Calculated properties

We ran hybrid DFT (HSE06) on Ni2TiTaGe4 (P4mm) (at 10 GPa) and found that its near-Fermi-level density of states (DOS, window half-width ≈ 0.2 eV) is 0.229 states/eV per atom, its spin polarisation of the electronic states near the Fermi level is -14.14 % and its maximum atom-resolved spin moment is 0.611 Bohr magnetons. We ran WC on CaHfPt2 (P4/mmm) (on the lattice of CaHfNi2) and found that its near-Fermi-level density of states (DOS, window half-width ≈ 0.2 eV) is 0.490 states/eV per atom and its average electron speed at the Fermi level is 6.409 10⁵ m/s. When ordered In1.5Ga0.5NAs (Amm2) is calculated with vdW-DF2, the near-Fermi-level density of states (DOS, window half-width ≈ 0.2 eV) is 0.218 states/eV per atom. We ran rev-vdW-DF2 on Au2SiSb (R3m) and found that its near-Fermi-level density of states (DOS, window half-width ≈ 0.2 eV) is 0.459 states/eV per atom and its average electron speed at the Fermi level is 8.367 10⁵ m/s. We ran optB88-vdW on Pt (Cmcm) and found that its near-Fermi-level density of states (DOS, window half-width ≈ 0.2 eV) is 1.885 states/eV per atom, its average electron speed at the Fermi level is 3.703 10⁵ m/s and its energy relative to fcc is 50.60 meV/atom. When Rh3V (P6_3/mmc) is calculated with HSEsol, the near-Fermi-level density of states (DOS, window half-width ≈ 0.2 eV) is 0.473 states/eV per atom. We ran HISS on Cu2AgIr (P4/mmm) (at 10 GPa) and found that its near-Fermi-level density of states (DOS, window half-width ≈ 0.2 eV) is 0.533 states/eV per atom and its average electron speed at the Fermi level is 5.568 10⁵ m/s. When ZrZn2Si (P4/mmm) is calculated with optB88-vdW, the near-Fermi-level density of states (DOS, window half-width ≈ 0.2 eV) is 0.284 states/eV per atom and the average electron speed at the Fermi level is 7.627 10⁵ m/s. When VAu4 (I4/mmm) (+1.5% biaxial strain in the (001) plane) is calculated with r2SCAN-L, the near-Fermi-level density of states (DOS, window half-width ≈ 0.2 eV) is 0.685 states/eV per atom, the total energy per atom referenced to zero strain is 2.468 meV/atom and the half-trace of the in-plane stress tensor (compression negative) is 1.574 GPa. When Mg2Si3 (Pnnm) is calculated with rev-vdW-DF2 (remark: doubtful: the cell isn't fully relaxed), the near-Fermi-level density of states (DOS, window half-width ≈ 0.2 eV) is 0.466 states/eV per atom. When ordered ZrS0.5SeTe0.5 (P3m1) is calculated with r2SCAN+D3(BJ), the near-Fermi-level density of states (DOS, window half-width ≈ 0.2 eV) is 0.191 states/eV per atom. We ran MS-PBEl on VMgSi (P4/nmm) (at 4 GPa) and found that its near-Fermi-level density of states (DOS, window half-width ≈ 0.2 eV) is 0.523 states/eV per atom. When ordered Ta0.5Nb0.5W0.5Mo0.5 (F-43m) is calculated with hybrid DFT (HSE06), the near-Fermi-level density of states (DOS, window half-width ≈ 0.2 eV) is 0.620 states/eV per atom and the average electron speed at the Fermi level is 7.698 10⁵ m/s. When beta-MoB2 is calculated with HSE12s, the near-Fermi-level density of states (DOS, window half-width ≈ 0.2 eV) is 0.256 states/eV per atom. When GaPtRh2 (P4/mmm) (on the lattice of Rh2PtSn) is calculated with r2SCAN+SOC, the near-Fermi-level density of states (DOS, window half-width ≈ 0.2 eV) is 0.872 states/eV per atom and the average electron speed at the Fermi level is 3.550 10⁵ m/s. When LaMgNi2Ga2 (P-3m1) (at 6 GPa) is calculated with DFT (PBEsol), the near-Fermi-level density of states (DOS, window half-width ≈ 0.2 eV) is 0.587 states/eV per atom. We ran DFT (LDA) on AuNb4 (C2/m) and found that its near-Fermi-level density of states (DOS, window half-width ≈ 0.2 eV) is 0.923 states/eV per atom. When MoIrRuNb (Pmmm) is calculated with WC+SOC, the near-Fermi-level density of states (DOS, window half-width ≈ 0.2 eV) is 1.019 states/eV per atom and the average electron speed at the Fermi level is 5.075 10⁵ m/s. When GaSn2Zr (I4/mmm) is calculated with DFT (r2SCAN), the near-Fermi-level density of states (DOS, window half-width ≈ 0.2 eV) is 0.669 states/eV per atom and the average electron speed at the Fermi level is 4.688 10⁵ m/s. We ran DFT (PBEsol) on Cs3O4F (I4/mmm) and found that its near-Fermi-level density of states (DOS, window half-width ≈ 0.2 eV) is 1.470 states/eV per atom, its G_Hill is 8.58 GPa, its Young's modulus (Voigt–Reuss–Hill average) is 22.61 GPa, its elastic constant C11 is 34.43 GPa, its elastic constant C12 is 24.10 GPa and its elastic constant C13 is 7.08 GPa. When Ta2WMo (F-43m) is calculated with DFT (r2SCAN), the near-Fermi-level density of states (DOS, window half-width ≈ 0.2 eV) is 0.709 states/eV per atom, the average electron speed at the Fermi level is 6.716 10⁵ m/s, the G_Hill is 71.21 GPa, the Young's modulus (Voigt–Reuss–Hill average) is 195.1 GPa, the elastic constant C11 is 377.0 GPa and the elastic constant C12 is 184.9 GPa. When Pd3W (P6_3/mmc) is calculated with rev-vdW-DF2, the near-Fermi-level density of states (DOS, window half-width ≈ 0.2 eV) is 0.792 states/eV per atom. When CuPdLa2 (Fm-3m) is calculated with DFT (r2SCAN), the near-Fermi-level density of states (DOS, window half-width ≈ 0.2 eV) is 0.865 states/eV per atom. We ran TM on ScGd3O (Pm-3m) (remark: not the ground state) and found that its near-Fermi-level density of states (DOS, window half-width ≈ 0.2 eV) is 0.987 states/eV per atom, its spin polarisation of the electronic states near the Fermi level is -27.54 % and its maximum atom-resolved spin moment is 6.887 Bohr magnetons. When Cu2TaW (P-6m2) (on the lattice of TiTaCu2) is calculated with rev-vdW-DF2, the near-Fermi-level density of states (DOS, window half-width ≈ 0.2 eV) is 0.724 states/eV per atom and the average electron speed at the Fermi level is 4.349 10⁵ m/s. We ran DFT (r2SCAN) on C3Si7 (Imm2) and found that its near-Fermi-level density of states (DOS, window half-width ≈ 0.2 eV) is 0.127 states/eV per atom. When CuPtF6 (R-3) (-1% uniaxial strain along [0001]) is calculated with DFT (PBEsol), the near-Fermi-level density of states (DOS, window half-width ≈ 0.2 eV) is 0.684 states/eV per atom, the spin polarisation of the electronic states near the Fermi level is -99.87 %, the maximum atom-resolved spin moment is 0.661 Bohr magnetons, the total energy per atom referenced to zero strain is 0.214 meV/atom and the uniaxial stress σ (positive in tension) is -0.478 GPa. We ran SCAN on inverse Heusler CoFe2Si (+0.75% biaxial strain in the (001) plane) and found that its near-Fermi-level density of states (DOS, window half-width ≈ 0.2 eV) is 0.333 states/eV per atom, its average electron speed at the Fermi level is 4.699 10⁵ m/s, its spin polarisation of the electronic states near the Fermi level is 66.20 % and its maximum atom-resolved spin moment is 2.782 Bohr magnetons. When CaScSe2 (R-3m) is calculated with DFT (PBEsol), the near-Fermi-level density of states (DOS, window half-width ≈ 0.2 eV) is 0.459 states/eV per atom, the average electron speed at the Fermi level is 4.888 10⁵ m/s, the G_Hill is 44.60 GPa, the Young's modulus (Voigt–Reuss–Hill average) is 110.2 GPa, the elastic constant C11 is 125.1 GPa and the elastic constant C12 is 33.73 GPa. When Ir4Cu3Ge2 (P-3m1) (on the lattice of Cu3Co4Ge2) is calculated with DFT (LDA), the near-Fermi-level density of states (DOS, window half-width ≈ 0.2 eV) is 0.469 states/eV per atom. We ran MS0 on Ir2ZrCa (P4/mmm) (remark: doubtful) and found that its near-Fermi-level density of states (DOS, window half-width ≈ 0.2 eV) is 0.389 states/eV per atom and its average electron speed at the Fermi level is 5.229 10⁵ m/s. We ran r2SCAN+rVV10 on Ir2Cu2Pd (R-3m) and found that its near-Fermi-level density of states (DOS, window half-width ≈ 0.2 eV) is 0.718 states/eV per atom.